According to HSE06 on r2SCAN geometries, a Ga atom (bonded to 4 O; 3.78 Å from the defect) at interstitial H (charge -1; as H on metal; nearest metals In at 1.9 Å, In at 2.1 Å, Ga at 3.1 Å, Zn at 3.3 Å and Zn at 3.5 Å) in a-InGaZnO4 (low density, 5.24 g/cc) (remark: such values missed their lab check; a learned potential made the glass; usually not the lowest form at this charge) has a quadrupole coupling C_Q of ⁷¹Ga of -14.7 MHz.